Calculated properties

| Compound | Case | Functional | Smallest-magnitude principal component of the carbon-13 HFC tensor [MHz] | Middle principal component of the carbon-13 HFC tensor (ordered by magnitude) [MHz] | Principal ¹³C hyperfine coupling constant of largest magnitude [MHz] | Part of the ¹³C hyperfine constant a_iso due to core-electron spin polarization [MHz] |
|---|---|---|---|---|---|---|
| 4H-silicon carbide | Tc dopant on a Si site, 4H polytype, charge 0, spin 1/2, on the quasi-cubic site of Si, about C1 symmetry, nucleus: C with 3 Si at 1.87 to 1.89 Å and 1 Tc at 1.97 Å, 1.97 Å from the atom with the most spin, mean of 2 alike | HSE | -9.49 | -15.3 | -16.2 | 0.69 |
| diamond (carbon) | complex of substitutional Be and substitutional Mg, charge 0, spin 1, about C3v symmetry, nucleus: C with 3 C at 1.49 to 1.51 Å and 1 Mg at 2.00 Å, with the most spin, mean of 3 alike | HSE | 31.2 | 31.6 | 109 | -29.7 |